At the HSE06 level, La3Bi5O12 in I-43m shows a theoretical lowest direct bandgap of 4.00 eV, a bandgap calculated with spin–orbit coupling (SOC) of 3.91 eV, a density of 7.49 g/cm3 and a decomposition energy (negative if stable) of -42 meV/atom.

According to HSE06, InGeSe3 in R-3 has a theoretical lowest direct bandgap of 1.70 eV and a bandgap calculated with spin–orbit coupling (SOC) of 1.26 eV.

At the HSE06 level, K4ZrS4 in P42/nmc shows a theoretical lowest direct bandgap of 4.32 eV.

At the HSE06 level, LiAgO in I4/mmm shows a theoretical lowest direct bandgap of 3.07 eV and a bandgap calculated with spin–orbit coupling (SOC) of 2.41 eV.

According to HSEsol, LiCuIn2Te4 in I-4 has a theoretical lowest direct bandgap of 1.59 eV, a bandgap calculated with spin–orbit coupling (SOC) of 1.32 eV, a density of 5.49 g/cm3 and a decomposition energy (negative if stable) of 5 meV/atom.

At the HSE06 level, Zn2Sn2SbAs3 in C2 shows a theoretical lowest direct bandgap of 0.51 eV and a bandgap calculated with spin–orbit coupling (SOC) of 0.39 eV.

According to HSE06, LaAgCdP2 in P3m1 has a theoretical lowest direct bandgap of 1.51 eV and a bandgap calculated with spin–orbit coupling (SOC) of 1.15 eV.

At the HSE06 level, GeTe in Pnma shows a theoretical lowest direct bandgap of 0.82 eV and a bandgap calculated with spin–orbit coupling (SOC) of 0.58 eV. In the lab, GeTe (amorphous) shows an optical gap of 0.7 eV (298 K, Tauc extrapolation, optical absorption).

At the r²SCAN level, SrSi2O5 in Cmce shows a theoretical lowest direct bandgap of 5.19 eV.

According to HSE06, Cu2InAlTe2Se2 in C2 has a theoretical lowest direct bandgap of 1.29 eV.

According to HSE06, Na3ReN3 in P21/c has a theoretical lowest direct bandgap of 2.93 eV.

According to HSE06, Ca2CrTaO6 in P21/c has a theoretical lowest direct bandgap of 4.28 eV, a density of 5.93 g/cm3 and a decomposition energy (negative if stable) of -21 meV/atom.